DFT results

Compound & Symmetry & Method & Remark & Result & measured \\
\hline
1T-niobium ditelluride & - & vdW-DF3-opt2 & - & mass density 7.33 g cm⁻³; ΔE vs. competing phases 41 meV per atom; DOS at the Fermi level 0.73 per eV per atom & NbTe2 (hexagonal): density 7.6 g/cm³ (298 K) \\
orthorhombic ScReB$_{4}$ & Cmmm, No. 65 & r2SCAN meta-GGA & - & formation energy per atom -0.62 eV per atom & - \\
Ti(SeO3)2 & P21 & DFT (PBEsol) & - & maximum thickness-shear mode (TSM) coupling k² 19.7 %; largest thin-film transverse piezoelectric coefficient e31,f 0.65 C/m² & - \\
orthorhombic bismuth sulfide bromide (BiSBr) & Pmmn, No. 59 & HSE06+D3 & - & computed E$_{g}$ 2.09 eV & BiSBr (SbSI type, Pnma): band gap 1.88 eV \\
PbP2O6 & P21/c & r2SCAN meta-GGA & without LO-TO splitting & highest-frequency Γ mode without LO–TO splitting 1288 cm⁻¹ & - \\
cubic K$_{2}$NaFeF$_{6}$ & Fm$\bar{3}$m, No. 225 & r2SCAN+U & - & computed smallest direct gap 4.01 eV & - \\
CsLi3Bi2 & P63/mmc & BEEF-vdW & - & net magnetization 0.00 μ_B/atom & - \\
monoclinic BiSbO$_{3}$ & Cc, No. 9 & r2SCAN+rVV10 & - & atomic volume 16.6 Å^3/atom & - \\